{"formula": "Al2GaLi3O6", "sg": "C2/m", "xc": "r²SCAN", "volume [Å³ per atom]": 8}
{"formula": "CaMg9O10", "sg": "Pmmm", "xc": "a fit to the RPA's screening (on r2SCAN's bands)", "inverse range of the dielectric screening [Å⁻¹]": 1.44}